{"compound": "bare Si0.75Ge0.25(001)-2×1 surface, epitaxially strained to silicon (−1.0%)", "system": "reaction Si2H6(g) → Si2H5* + H* (dissociative adsorption) at the two atoms of one dimer (bare Si and bare Si), 2.36 nm² slab cell", "method": "rev-vdW-DF2//r2SCAN+rVV10", "remark": "not checked against measurements; one random arrangement of the alloy", "precursor-state adsorption energy before reaction (negative = bound) [eV]": -0.55, "overall reaction energy, from the separated reactants to the product [eV]": -2.22}
{"compound": "amorphous InGaZnO4 of low density (5.53 g/cm³)", "system": "O atom (bonded to 1 In, 1 Ga and 1 Zn; 3.75 Å from the defect) at interstitial H (charge +1; as a hydroxyl; nearest metals Ga at 2.3 Å, Zn at 2.6 Å, Zn at 2.9 Å, Zn at 3.6 Å and Zn at 3.6 Å)", "method": "r²SCAN", "remark": "not checked against measurements; a learned potential made the glass; includes a lasting rearrangement of the glass; without the cell's charged background, about 0.2 eV higher per unit of positive charge; with the core hole its sign may differ", "initial-state O 1s core-level binding energy shift relative to the O average in the defect-free film [eV]": -0.33, "O 1s binding energy shift in the initial-state approximation, relative to the same atom without the defect [eV]": -0.07}
{"compound": "one extra Zn atom in carbon-doped silicon oxide (SiCOH) with a 1:3 methyl-to-Si ratio", "system": "defect charge 0, energetically preferred site of each cell, arithmetic mean over cells", "method": "r²SCAN", "remark": "not checked against measurements; the glass is a bond-switching model", "insertion energy relative to bulk Zn [eV]": 1.40, "solution energy relative to a free Zn atom [eV]": -0.07}
{"compound": "a-Ga-Zn-O (cation ratio Ga:Zn = 1:5)", "system": "O atom (bonded to 2 Ga and 2 Zn; 3.09 Å from the defect) at an O vacancy (charge 0; the missing O was bonded to 1 Ga and 3 Zn; nearest metals Zn at 1.3 Å, Zn at 1.6 Å, Zn at 1.8 Å, Ga at 2.3 Å and Zn at 3.3 Å)", "method": "r²SCAN", "remark": "such values missed their lab check; a learned potential made the glass", "C_Q(¹⁷O) [MHz]": 3.24, "EFG asymmetry parameter η": 0.74}
{"compound": "zircon-type hafnium silicate", "system": "Hf vacancy, charge +2, spin 1, about C2 symmetry, nucleus: Hf with 8 O at 2.04 to 2.39 Å, 2.34 Å from the atom with the most spin, mean of 2 alike", "method": "DD-PBE0 on HSE06 geometries", "remark": "the state is in doubt; the isotropic part lacks core polarization", "isotropic hyperfine coupling constant of ¹⁷⁷Hf [MHz]": -6.33, "axial part (A∥ − A_iso)/2 of the ¹⁷⁷Hf hyperfine tensor [MHz]": -0.27}
{"compound": "amorphous In-Zn oxide (In:Zn = 1:3)", "system": "In atom (neighbours O at 2.07, 2.11, 2.18 and 2.21 Å; nearest metal Zn at 3.12 Å; 1.87 Å from the defect) with the most spin in its sphere at an O vacancy (charge +1; the missing O was bonded to 1 In and 3 Zn; nearest metals In at 1.9 Å, Zn at 2.2 Å, Zn at 2.5 Å, Zn at 2.5 Å and In at 3.3 Å)", "method": "r²SCAN", "remark": "a learned potential made the glass; it may ionize in a larger cell; this form is never the stable one in HSE06", "site-projected s spin magnetisation (PAW sphere) [electrons]": 0.092, "p-orbital spin population in the atom's PAW sphere [electrons]": 0.058, "on-site d spin population (PAW sphere) [electrons]": 0.005}
{"compound": "HfAl", "space_group": "Cmcm", "system": "randomly placed Hf atoms on Al sites, 6.2 per 100 lattice sites, or 12% of the Al sites", "method": "GGA-PBEsol", "root mean square deviation (RMSD) of atomic positions from the lattice sites [angstrom]": 0.11, "largest principal strain against the perfect crystal at equal volume (in any cell, uncertain by up to 2 points) [%]": 2.1}
{"compound": "near-interfacial H_i defect in the SiO2-on-4H-SiC(1-100) structure", "system": "z = 2.3 Å into a-SiO2 (z = 0 at interface 1), nearest bonded atoms 1 O at q = +1 and 1 O at q = -1", "method": "HSE", "remark": "one site in one model; its depth differs with its charge", "net spin magnetic moment in charge state +1 [Bohr magnetons]": 0.00, "nearest-neighbor distance of the H atom, to O, charge state +1 [angstrom]": 0.999, "q_IAO(H), charge state +1 [e]": 0.40}
{"compound": "an isolated pair of neutral Ni and Zr atoms", "system": "lowest electronic state found, classical scattering by the repulsive part of the potential, by centre-of-mass energy", "method": "scalar-relativistic LDA", "remark": "not checked against measurements", "σm at 100 eV [Å²]": 3.61, "σm at 300 eV [Å²]": 2.34, "σm at 1000 eV [Å²]": 1.36, "σm at 3000 eV [Å²]": 0.719}
{"compound": "the reaction 2 Ni(Me-amd)2(g) + SiH3CH3(g) → Ni2Si(s) + 2 HMe-amd(g) + 2 CH3NCCH2(g) + 2 CH2NH(g) + 3/2 H2(g) + CH3(g)", "system": "HMe-amd: N,N'-dimethylacetamidine, Me-amd: N,N'-dimethylacetamidinate", "method": "CCSD(T) with measured sublimation enthalpies and rev-vdW-DF2's formation energy of the solid", "ΔH_298K for the reaction [eV]": 3.85}
{"compound": "a-In–Ga–Zn–O with cation ratio In:Ga:Zn = 10:1:1", "system": "O atom (neighbours In at 2.07 Å (which has 5 O), In at 2.10 Å (6 O), In at 2.13 Å (6 O); 2.88 Å from the defect) at an O vacancy (charge 0; the missing O was bonded to 3 In; nearest metals In at 1.9 Å, In at 2.0 Å, In at 2.3 Å, In at 3.5 Å and In at 3.8 Å)", "method": "r2SCAN ΔSCF", "remark": "not checked against measurements; a learned potential made the glass; it may ionize in a larger cell", "O 1s binding energy relative to the average for oxygen in the defect-free film [eV]": -0.57}
{"compound": "one Cu dopant at a first-layer Mo lattice site of the Mo(111) slab", "method": "rev-vdW-DF2", "z(Cu) − z(top atoms of clean surface) [angstrom]": 0.03, "off-center displacement of Cu [angstrom]": 0.03, "distance between Cu and the closest Mo atom [angstrom]": 2.48, "atoms-in-molecules (AIM) charge of copper [e]": -0.33, "maximum relaxation distance of any host atom [angstrom]": 0.07}
{"compound": "amorphous WO3 with 4.1 OH/nm² (model of the native oxide on W)", "system": "reaction Ru(tmm)(CO)3 → Ru(tmm)(CO)2* + CO (Ru(tmm)(CO)3 = tricarbonyl(trimethylenemethane)ruthenium) at a full inhibitor layer of acetic acid (bound by AcOH + OH* → C2H3O2* + H2O; 3.4 per nm²), less one molecule per cell,, lateral cell area: 1.46 nm²", "method": "rev-vdW-DF2//r2SCAN+rVV10", "remark": "not checked against measurements; from a constrained structure, not a true saddle; one patch of a glass that a learned potential made", "saddle-point energy relative to the isolated reactants [eV]": 1.17, "ΔE‡ (from the adsorbed state) [eV]": 1.82, "change in transition-state energy due to the inhibitor (inhibited − uninhibited, most favorable site on each) [eV]": 0.11}
{"compound": "amorphous HfO2 with 6.7 OH per 100 Å² of surface", "system": "reaction O-H* + Ta(NMe2)5 → O-Ta(NMe2)4* + HNMe2 (Ta(NMe2)5 = pentakis(dimethylamido)tantalum), lateral cell area 1.19 nm², under 10 Pa of gas", "method": "transition-state theory on ωB97M-V//r2SCAN+rVV10", "remark": "not checked against measurements; a lower, reacted state exists; an upper limit; one patch of a glass that a learned potential made", "activation energy from the local Arrhenius slope for gaseous product desorption at 250 °C [eV]": 0.74, "log10 of the first-order rate constant for desorption of the gaseous product in s⁻¹ at 250 °C": 11.4}
{"compound": "OH-terminated α-cristobalite SiO2(101) with 4.9 single Si-OH groups per nm²", "system": "band of the Si-C stretch of CH3 bonded to Si (mixed with the skeletal bend at Si bonded to C, two N and O; one mode per cell) at the reacting site after the step O-H* + SiMe2(NMe2)2 → O-SiMe(NMe2)2* + CH4, lateral cell size 1.6 nm²", "method": "GGA-PBEsol", "remark": "the product may have lower forms", "d_avg of the bonds involved in the stretching mode [angstrom]": 1.858}
{"compound": "amorphous In-Ga-Zn oxide (In:Ga:Zn = 5:1:6)", "system": "Zn atom (neighbours O at 1.96, 1.97, 1.98 and 2.11 Å; H at 1.74 Å; nearest metal Zn at 2.90 Å; 1.74 Å from the defect) at interstitial H (charge 0; as H on metal; nearest metals Zn at 1.7 Å, In at 2.5 Å, Zn at 3.1 Å, In at 3.1 Å and In at 3.3 Å)", "method": "LAK on r2SCAN geometries", "remark": "a learned potential made the glass; the structure isn't a minimum in HSE06; this form is never the stable one in HSE06", "site-projected s spin magnetisation (PAW sphere) [electrons]": -0.019, "p-orbital spin population in the atom's PAW sphere [electrons]": -0.010, "on-site d spin population (PAW sphere) [electrons]": 0.089}
{"compound": "a-Ga-Zn-O (cation ratio Ga:Zn = 5:1)", "system": "Ga atom (bonded to 5 O and 1 H; to 4 O without the defect; 1.81 Å from the defect) at interstitial H (charge -1; as H on metal; nearest metals Ga at 1.5 Å, Ga at 1.8 Å, Ga at 3.0 Å, Ga at 3.1 Å and Ga at 3.2 Å)", "method": "HSE06 on r2SCAN geometries", "remark": "such values missed their lab check; a learned potential made the glass; usually not the lowest form at this charge", "C_Q(⁷¹Ga) [MHz]": -11.1}
{"compound": "β-silicon nitride", "system": "Ge-for-N substitution, at the N site with 3 Si neighbors (average distance 1.73 Å), spin moment 0 μB in the +1 charge state and 1 μB in the 0 charge state", "method": "DD-r2SCAN", "remark": "one charge is never the lowest (negative U); such barriers missed their lab check, and real ones can be far lower", "classical thermal barrier for electron capture from the 1D configuration-coordinate model, starting charge state +1 [eV]": 0.83, "Eb (Marcus), electron capture, q = +1 [eV]": 0.59}
{"compound": "B-doped Si (Fd-3m, 2.3×10²⁰ cm⁻³, 0.463 at.% substitutional B)", "system": "periodically repeated neutral dopants, lattice constants fixed at the undoped r2SCAN values, no SOC", "method": "LAK on r2SCAN geometries", "remark": "not checked against measurements", "E_VBM − EF (pristine host, rigid bands, equal hole concentration) [eV]": 0.117, "DOS at the Fermi level in the rigid-band approximation (undoped host, same hole density) [per eV per cm³]": 3e+21}
{"compound": "gas-phase dissociation PH2(tBu)⁺ → PH2 + tBu⁺", "method": "ωB97M-V//ωB97X-D3(BJ)", "remark": "not checked against measurements", "dissociation energy at 0 K [eV]": 0.81}
{"compound": "Pca2_1 ZrO2 (100) slab in vacuum (6 cation layers)", "system": "top and bottom surfaces each losing 2 O per 26 Å² cell and gaining 2 F per O lost, polar direction c", "method": "one-shot HSE06 on r2SCAN+rVV10 orbitals and geometries", "remark": "not checked against measurements; the k-mesh can miss a band edge", "VBM depth below the mean vacuum level of the two faces [eV]": 10.23, "electron affinity referenced to the mean vacuum level of the two surfaces [eV]": 4.47, "calculated energy gap (counting any surface states) [eV]": 5.76}
{"compound": "clean RuAl(110)", "system": "surface Al atom (bonded to 6 Ru and 3 Al, and to In of the adsorbate; level with the adsorbate-free surface's top heavy atom; one of 2 alike) beside reacted InMe3 (split into CH3In (on Al and Ru) and 2 × CH3 (on Al and Ru)), θ = 1.00 nm⁻²", "method": "PBEsol ΔSCF on r2SCAN+rVV10 geometries", "remark": "its lab check passed, but had no case like this; other products may be lower", "ΔBE(Al 2p3/2) vs. the substrate peak [eV]": 0.29}
{"compound": "a-In–Ga–Zn–O with cation ratio In:Ga:Zn = 2:2:1", "system": "H atom (of a hydroxyl; nearest O at 0.969 and 2.16 Å; its O has Ga at 2.07 Å (which has 5 O), In at 2.27 Å (5 O), In at 2.35 Å (6 O)) at interstitial H (charge -1; as a hydroxyl; nearest metals Ga at 2.4 Å, In at 2.6 Å, In at 2.7 Å, In at 3.2 Å and In at 3.2 Å)", "method": "LAK on r2SCAN geometries", "remark": "such values missed their lab check, which had only other elements; a learned potential made the glass; metals trap two of the electrons, and in HSE06 such forms are almost never as stable as charge +1; includes a lasting rearrangement of the glass", "²H C_Q [MHz]": 0.289, "EFG asymmetry parameter η": 0.05}
{"compound": "gas-phase reaction GaH3(NH3) → GaH3 + NH3", "method": "a collision-limit estimate on CCSD(T)//PBE0-D3(BJ)", "remark": "not checked against measurements", "log10 of an upper bound on the high-pressure rate constant in s⁻¹ at 200 °C": 7.3, "log10 of an upper bound on the high-pressure rate constant in s⁻¹ at 300 °C": 8.9, "log10 of an upper bound on the high-pressure rate constant in s⁻¹ at 400 °C": 10.0}
{"compound": "gaseous TiCl(NH2)2", "system": "name: diamidochlorotitanium", "method": "CCSD(T)//ωB97X-D3(BJ)", "remark": "not checked against measurements; a ground state's spin is unsure", "AEA [eV]": 0.48, "vertical detachment energy of the anion [eV]": 0.96}
{"compound": "amorphous In-Ga oxide (In:Ga = 1:1)", "system": "O atom (bonded to 3 Ga; 2.61 Å from the defect) at an O vacancy holding two H (charge +2; as one H on metal and a hydroxyl; the missing O was bonded to 1 In and 2 Ga; nearest metals In at 2.0 Å, Ga at 2.2 Å, Ga at 2.2 Å, Ga at 3.2 Å and In at 3.3 Å)", "method": "r²SCAN", "remark": "such values missed their lab check; a learned potential made the glass; the structure isn't a minimum in HSE06", "C_Q(¹⁷O) [MHz]": 5.74, "EFG asymmetry parameter η": 0.40}
{"compound": "clean α-Fe2O3(01-12)", "system": "reaction Fe* + SiCl4(g) → [1 Si in Fe's place, with 1 Cl adsorbed]* + FeCl3(g) at a top Fe atom (originally bonded to 5 O), lateral cell area of 1.35 nm²", "method": "r2SCAN+rVV10", "remark": "not checked against measurements; a state may be metastable", "reaction energy of the conversion [eV]": -0.66}
{"compound": "initially bare Ni(111), after adsorbing 1.6 H per nm²", "system": "reaction H(g) → H(surface), 0.62 nm² cell", "method": "RPBE//r2SCAN+rVV10", "remark": "r2SCAN+rVV10 missed its lab check", "avg. reaction energy, zero to current coverage [eV]": -2.65}
{"compound": "amorphous In-Ga-Zn oxide (In:Ga:Zn = 1:3:6)", "system": "O atom (neighbours Ga at 1.85 Å (which has 3 O), Zn at 1.99 Å (4 O), In at 2.17 Å (5 O); 2.41 Å from the defect) at an O vacancy (charge 0; the missing O was bonded to 1 In, 2 Ga and 1 Zn; nearest metals Ga at 1.7 Å, Ga at 1.7 Å, Zn at 1.8 Å, In at 2.7 Å and Ga at 3.2 Å)", "method": "r²SCAN", "remark": "not checked against measurements; a learned potential made the glass; with the core hole its sign may differ", "initial-state O 1s core-level binding energy shift relative to the O average in the defect-free film [eV]": 0.27, "O 1s binding energy shift in the initial-state approximation, relative to the same atom without the defect [eV]": 0.18}
{"compound": "w-aluminum nitride", "system": "B-for-Al substitution, charge +1, spin 1/2, about Cs symmetry, nucleus: N with 1 B at 1.53 Å and 3 Al at 1.96 to 1.98 Å, 3.21 Å from the atom with the most spin, mean of 2 alike", "method": "PBEsol on HSE06 geometries", "a_iso(¹⁴N) [MHz]": 0.67, "b(¹⁴N) in A∥ = a + 2b [MHz]": 1.12, "¹⁴N nuclear quadrupole coupling constant [MHz]": -1.20, "spin density integrated over the atom's Voronoi cell [electrons]": 0.019}
{"compound": "electron-impact dissociative attachment of C2H5I gas forming CH2ICH2 and H⁻", "system": "parent molecule: iodoethane", "method": "B2GP-PLYP-D3(BJ)//ωB97X-D3(BJ)", "remark": "not checked against measurements", "thermochemical threshold at 0 K [eV]": 3.49}
{"compound": "gaseous GeHBr2⁺", "system": "singlet, cation of: dibromogermyl radical", "method": "ωB97X-D3(BJ)", "Ge–H distance [angstrom]": 1.518, "Ge–Br interatomic distance (central atom to ligand) [angstrom]": 2.183, "∠Br–Ge–Br [°]": 119, "Br-Ge-H bond angle [°]": 120}